gas-phase dissociation Cu(acac)(NMe3) → Cu(NMe3) + acac, acac: acetylacetonato | B2GP-PLYP-D3(BJ)//ωB97X-D3(BJ) (remark: not checked against measurements) | BDE(0 K): 4.27 eV
gas-phase dissociation Se(NH2)(NHtBu) → Se(NHtBu) + NH2 | ωB97M-V//ωB97X-D3(BJ) (remark: not checked against measurements) | BDE(0 K): 2.22 eV
gas-phase dissociation ZrH(vinyl)3 → ZrH(vinyl)2 + C2H3 | CCSD(T)//ωB97X-D3(BJ) (remark: not checked against measurements) | BDE(0 K): 3.50 eV
gas-phase dissociation NbHEt4 → NbHEt3 + C2H5 | B2GP-PLYP-D3(BJ)//ωB97X-D3(BJ) (remark: not checked against measurements) | BDE(0 K): 1.99 eV
the gas-phase dissociation VCl3(NEt2) → VCl3 + NEt2 | ωB97M-V//ωB97X-D3(BJ) (remark: not checked against measurements) | BDE(0 K): 2.56 eV
gas-phase dissociation Fe(dmbd)(CO)3 → Fe(dmbd)(CO)2 + CO, dmbd: 2,3-dimethylbutadiene | PBE0-D3(BJ)//ωB97X-D3(BJ) (remark: not checked against measurements; the double hybrid and the other functionals disagree; a ground state's spin is unsure) | BDE(0 K): 1.83 eV
the gas-phase dissociation GaCpCl2 → GaCpCl + Cl | CCSD(T)//ωB97X-D3(BJ) (remark: not checked against measurements) | BDE(0 K): 4.15 eV
the gas-phase dissociation PMe2(NEtMe) → PMe(NEtMe) + CH3 | B2GP-PLYP-D3(BJ)//ωB97X-D3(BJ) (remark: not checked against measurements) | BDE(0 K): 2.86 eV
gas-phase dissociation LaCl3(NMe3) → LaCl2(NMe3) + Cl | ωB97M-V//ωB97X-D3(BJ) (remark: not checked against measurements) | BDE(0 K): 5.75 eV
gas-phase dissociation CoCp(CO)(thf) → CoCp(thf) + CO, thf: tetrahydrofuran | ωB97M-V//ωB97X-D3(BJ) (remark: not checked against measurements; a ground state's spin is unsure) | BDE(0 K): 1.19 eV
the gas-phase dissociation MnCp(CO)(SMe2) → Mn(CO)(SMe2) + Cp | PBE0-D3(BJ)//ωB97X-D3(BJ) (remark: not checked against measurements) | BDE(0 K): 3.53 eV
gas-phase dissociation ZrF4(NCMe) → ZrF3(NCMe) + F, NCMe: acetonitrile | CCSD(T)//ωB97X-D3(BJ) (remark: not checked against measurements) | BDE(0 K): 6.47 eV